Calculated properties

| compound | case | theory | remark | result |
|---|---|---|---|---|
| bare, unpassivated (001) surface of the C54 polymorph of TiSi$_{2}$ | Sn atom (in Cl2Sn; bonded to 2 Cl, and to 2 Si and 2 Ti of the surface) of reacted SnCl4 (split into Cl2Sn (on Si and Ti) and 2 × Cl (on Ti)), coverage = 0.64/nm2 | r2SCAN ΔSCF on r2SCAN+rVV10 geometries | not checked against measurements; the thin slab distorts; the surface is metastable, as it has a lower form; other products may be lower | E$_{B}$(Sn 3d5/2) + Φ(adsorbate-free surface) − E$_{B}$(Sn 3d5/2 of Sn bonded to 4 Cl in gas-phase SnCl$_{4}$) -5.93 eV; initial-state Sn 3d5/2 binding energy shift (vs. Sn bound to 4 Cl in gaseous SnCl$_{4}$, work function of the adsorbate-free surface added) -3.00 eV; final-state (FS) term of the Sn 3d5/2 CLS (ref. Sn bound to 4 Cl in SnCl$_{4}$ gas, adsorbate-free surface WF added) -2.93 eV |
| surface-hydroxylated m-ZrO$_{2}$($\bar{1}$11) (4.5 OH_br/nm²) | Sn atom (bonded to 4 N, and to O of the surface) of intact adsorbed Sn(NMe2)4, coverage = 0.75/nm2 | r2SCAN ΔSCF on r2SCAN+rVV10 geometries | not checked against measurements; a bond of the surface opens | ΔBE of Sn 3d5/2 vs. 4-fold N-coordinated Sn in gas-phase Sn(N(CH3)2)4 -0.48 eV; initial-state part of the Sn 3d5/2 shift (relative to Sn bonded to 4 N in gaseous Sn(NMe2)4) 0.54 eV; final-state (screening) part of the Sn 3d5/2 shift (relative to Sn bonded to 4 N in gaseous Sn(NMe2)4) -1.02 eV |